compound & symmetry & system & theory & remark & result \\
\hline
ScYGeSiO7 & P1, triclinic & - & PBE & doubtful & directional harmonic mean hole mass ⟨1/m$_{h}$*⟩⁻¹ 2.493 m_e \\
CsLi3S2 & P-3m1 & - & PBE & - & directional harmonic mean hole mass ⟨1/m$_{h}$*⟩⁻¹ 2.704 m_e \\
rhombohedral ScSbSe$_{2}$Te & R3m, #160 & - & PBE+D3(BJ) & doubtful: the gap is so narrow that the bands may be inverted & directional harmonic mean hole mass ⟨1/m$_{h}$*⟩⁻¹ 0.188 m_e \\
monoclinic RbAuCl$_{3}$ & C2/m, #12 & - & PBEsol & - & directional harmonic mean hole mass ⟨1/m$_{h}$*⟩⁻¹ 0.356 m_e \\
orthorhombic calcium carbonate (CaCO$_{3}$) & Pnma, #62 & - & mBJ & doubtful & directional harmonic mean hole mass ⟨1/m$_{h}$*⟩⁻¹ 3.572 m_e \\
monoclinic ordered W$_{0.5}$Mo$_{0.5}$Te$_{2}$ & Cm, #8 & - & PBE+D3(BJ) & - & directional harmonic mean hole mass ⟨1/m$_{h}$*⟩⁻¹ 1.451 m_e; G$_{H}$ 36.41 GPa; VRH-averaged elastic modulus E 87.27 GPa; Poisson's ratio from the Hill-averaged bulk and shear moduli 0.199 \\
rhombohedral cadmium iodide (CdI$_{2}$) & R3m, #160 & free-standing 2D crystal, 1 monolayer & PBE+D3(BJ) & doubtful & directional harmonic mean hole mass ⟨1/m$_{h}$*⟩⁻¹ 2.062 m_e \\
monoclinic ordered In$_{0.25}$Ga$_{0.75}$Se$_{0.5}$S$_{0.5}$ & Pm, #6 & - & PBE & - & directional harmonic mean hole mass ⟨1/m$_{h}$*⟩⁻¹ 0.271 m_e \\
BaSrHfTiO6 & Pmmm & - & PBEsol+U & doubtful & directional harmonic mean hole mass ⟨1/m$_{h}$*⟩⁻¹ 1.368 m_e \\
monoclinic HfSSe & P2$_{1}$/m, #11 & - & optB88-vdW & - & directional harmonic mean hole mass ⟨1/m$_{h}$*⟩⁻¹ 0.295 m_e \\
ZrSn2S6 & C2/m & sheet, 2 layers & GLLB-SC & - & directional harmonic mean hole mass ⟨1/m$_{h}$*⟩⁻¹ 0.470 m_e \\
trigonal CsRbSnF$_{6}$ & P3m1, #156 & - & PBE & doubtful & directional harmonic mean hole mass ⟨1/m$_{h}$*⟩⁻¹ 8.281 m_e \\
monoclinic scandium niobate (ScNbO$_{4}$) & Pc, #7 & - & PBE & - & directional harmonic mean hole mass ⟨1/m$_{h}$*⟩⁻¹ 2.301 m_e \\
Sn3ZnO4 & Pmm2 & - & LDA & - & directional harmonic mean hole mass ⟨1/m$_{h}$*⟩⁻¹ 0.693 m_e \\
Mg3Se2S & Cmc21 & - & PBEsol & - & directional harmonic mean hole mass ⟨1/m$_{h}$*⟩⁻¹ 0.585 m_e \\
kawazulite (Bi$_{2}$Te$_{2}$Se) & - & free-standing 2D crystal, 2 layers thick & PBE+D3(BJ) & - & directional harmonic mean hole mass ⟨1/m$_{h}$*⟩⁻¹ 0.256 m_e \\